First-principles data

Q: What does r2SCAN+rVV10+SOC give for Se on Pt's site in free-standing monolayer 1T-PtSe2 (remark: such values missed their lab check)?
A: The trap level E_t − E_v (+/0) is -0.13 eV, the donor ionization energy (+/0) is 1.52 eV and the vacuum-aligned ε(+1/0) is -5.88 eV.